First-principles data

LAK on r²SCAN geometries gives an O atom (bonded to 2 In and 1 Ga; 2.75 Å from the defect) at interstitial H (charge +1; as a hydroxyl; nearest metals Ga at 2.5 Å, Ga at 2.6 Å, Zn at 2.6 Å, In at 2.7 Å and Ga at 2.9 Å) in low-density a-InGaZnO4 model with ρ = 5.24 g·cm⁻³ (remark: such values missed their lab check; a learned potential made the glass) a ¹⁷O quadrupole coupling constant (C_Q) of 5.85 MHz.